Q: What does r²SCAN+rVV10 give for the WC (101̄0)/Ge (111) interface, fit 2?
A: The shortest nearest-neighbor distance across the interface is 2.00 Å and the dipole potential step across the interface is 0.528 eV.

Q: What does r²SCAN+rVV10 give for the Ti₅Al₂C₃ (0001)/PbS (111) interface?
A: The shortest nearest-neighbor distance across the interface is 2.43 Å and the dipole potential step across the interface is 1.43 eV.